Calculated properties

r²SCAN+rVV10 predicts that ScCu2YTe4 (P2/m) has an elastic stiffness C11 of 83.4 GPa, an elastic stiffness C12 of 30.2 GPa, an elastic stiffness C13 of 31.5 GPa, an elastic stiffness C22 of 99.7 GPa, an elastic stiffness C23 of 31.6 GPa and an elastic stiffness C33 of 83.2 GPa.
r2SCAN gives AuMg4Ba (Pmma) a compression modulus of 32 GPa.
r2SCAN predicts that Ag2VO6As (P-1) has a hull distance of 1 meV per atom, a cohesive energy (E_coh) of 4.45 eV per atom and a ρ_calc of 5.56 g/cm³.
r2SCAN gives Pd2Fe2Hf3As4 (Pm) an average volume of hafnium atoms by Bader partitioning of 13.8 Å³, an average volume of iron atoms by Bader partitioning of 12.6 Å³, an average volume of palladium atoms by Bader partitioning of 18.5 Å³ and an average volume of arsenic atoms by Bader partitioning of 21.6 Å³.